Computed values

compound, symmetry, case, method, remark, result
transition state of the gas-phase ligand metathesis of RuCl₂(CO)₃ with AlH₃ yielding RuHCl(CO)₃ and AlH₂Cl, -, reaction step 2 of 2 on the singlet potential energy surface, ωB97X-D3(BJ), -, Al–Cl separation for the bond created by the reaction 2.25 Å; Al-Cl Mayer bond order (bond formed by the reaction) 0.69
"hydroxylated monoclinic ZrO2(-111), with 4.5 bridging OH per nm²", -, "reaction O-H* + HfCp(OMe)3 → O-Hf(C5H5)(OMe)2* + MeOH (HfCp(OMe)3 = (cyclopentadienyl)trimethoxohafnium), 1.33 nm² cell", r2SCAN+rVV10, this method missed its lab check on barriers; a lower path may exist, apparent activation energy relative to the separated reactants -2.45 eV
NiSi, Pnma, silicon-site silver, RPBE, not checked against measurements, "formation energy above that of the most favorable Ag site, at the Ni-rich extreme where the formation energy of a native defect falls to zero 0.00 eV; formation energy above that of the most favorable Ag site, at the Si-rich extreme where the formation energy of a native defect falls to zero 1.90 eV; formation energy relative to the most stable Ag site, at the midpoint of the chemical potential range 0.03 eV"
freestanding (110)-oriented tetragonal HfO₂ (P42/nmc) thin film with a thickness of 6 cation layers, -, "1 adsorbed HCl per face per 26 Å² surface unit cell, indices based on a 3.6 × 3.6 × 5.2 Å unit cell", HSE06 on r2SCAN+rVV10 geometries, "not checked against measurements; the film left that phase as it relaxed, and what it became depends on the search", "surface excess energy per unit area relative to the parent crystal and gaseous HCl at 0 K, averaged over both sides -0.009 J m-2; energy with respect to the bulk monoclinic (P21/c) phase and isolated HCl at 0 K 152.3 meV per cation"
"B-substituted Si₃Ge (P-4m2, 0.694% of Si atoms replaced, dopant density 2.5×10²⁰ cm⁻³)", -, "ordered alloy, periodic array of neutral dopants, site beside 4 Si, at the undoped r2SCAN lattice, site symmetry -42m, no spin-orbit coupling", r2SCAN, "the same calculation in HSE06 missed its lab check; another form is close in energy, and other methods may prefer it", "rigid-band optical mass of the undoped host at the same hole density 0.317 m_0; unscreened plasma frequency ħω_p (rigid-band model of the undoped host, same hole density) 1.05 eV"
antipolar orthorhombic (Pbca) Hf0.5Zr0.5O2 with Gd on 12.5% of the cation sites and Nb on 12.5% of the cation sites, -, "stress-free, one quasi-random Hf12Zr12Gd4Nb4O64 cell", PBEsol, not checked against measurements, smallest of the three pseudocubic lattice parameters 5.033 Å; middle pseudocubic lattice parameter 5.090 Å; long-axis lattice parameter of the pseudocubic cell 5.250 Å
"slab of Si₀.₅Ge₀.₅(100) with OH and H bonded to the Si and Ge atoms of each dimer, respectively, on alternating sides of the row", -, "etch step (*Ge)(*GeH)(*Si)Si(OH) + HF(g) → (*Ge)(*GeH)(*Si)SiF + H2O(g) (HF replacing OH), reacting Si initially bonded to O (1.66 Å), Si (2.36 Å), Ge (2.40 Å) and Ge (2.47 Å), breaking the 1.66 Å bond, cell area 1.22 nm²", RPBE//r2SCAN+rVV10, not checked against measurements; one random arrangement of the alloy, reactant adsorption energy (negative if bound) -0.35 eV; ΔE (separated reactants → separated products) -0.45 eV; adsorbed product complex energy with respect to the isolated reactants -0.40 eV; desorption energy E_des of the volatile product -0.05 eV
Ni₅Al₃, Cmmm, "vacancy-mediated Ni self-diffusion jump, Ni(2a) → Ni(4h) jump, distance 2.6 Å, fractional displacement (0.28, 0, 0.5), cell with a < b", PBEsol, not checked against measurements, migration energy Em 1.92 eV; backward hop barrier 1.47 eV